Simulation summary

Within r²SCAN+rVV10, a neutral In-on-Ti antisite in TiRuRhIn [F-43m] (32-atom cell) is found to have a density of electronic states g(E) within roughly 0.4 eV on either side of the Fermi level of 0.190 states/eV per atom.
The (010) surface of WRh2 [Pnma] (4.3 Å film) was studied in PBEsol, where its surface energy equals 2.8 J/m².
a CaMgCu(100) slab [P4/nmm] (8.5 Å thick film) was studied in r²SCAN+D3(BJ), where its calculated band gap equals 0.0 eV.
Rb₂CdZnF₆ [Fm3̄m] was studied in PBEsol, where its E_onset (α = 10 μm⁻¹) equals 5.413 eV, its reflectivity at 589 nm equals 5.401 %, its n at 589 nm equals 1.605, its optical extinction coefficient at a wavelength of 589 nm equals 0.000, its n at 193 nm equals 1.493 and its optical extinction coefficient at a wavelength of 193 nm equals 0.252.